Calculations on trigonal B$_2$NP in P3m1 ((0001) in-plane biaxial strain of +1.5%, no out-of-plane cell relaxation) with DFT-r2SCAN yield a hole mass (harmonic mean over directions) of 0.314 m_e.

With DFT-r2SCAN, we obtain for hcp hafnium a resistivity from phonons at 300 K (in the basal plane) of 27.84 μΩ cm, a resistivity from phonons at 300 K (along c) of 26.44 μΩ cm, an electron-phonon coupling constant λ of 0.384 and an electrons' mean free path at 300 K of 5.526 nm. As measured, Hf (P63/mmc) has a resistivity of 32 μΩ cm (hexagonal, single crystal, in the basal plane, 273 K), a resistivity of 32.7 μΩ cm (hexagonal, single crystal, along c, 273 K) and an electron–phonon coupling constant of 0.34 (by McMillan's formula, from Tc and Debye temperature, mu* = 0.13).